DFT results

| formula | case | functional | shortest Sc-Rh distance [Å] | Bader charge of the Sc solute [e] | expansion normal to the boundary, relative to the clean one [Å] |
|---|---|---|---|---|---|
| Sc at the Σ11 (113)[1-10] symmetric tilt grain boundary in fcc Rh | substituting for Rh, 1.19 solute atoms per nm² | r²SCAN | 2.70 | 1.60 | 0.03 |